HF adsorbed on α-quartz SiO2(0001) with 9.7 F per nm², coverage 0.70 per nm², intact
functional: r²SCAN+rVV10
shortest hydrogen bond (F-H···F), adsorbate H to acceptor: 1.82 Å
largest change in fluorine-hydrogen bond length on adsorption: 0.007 Å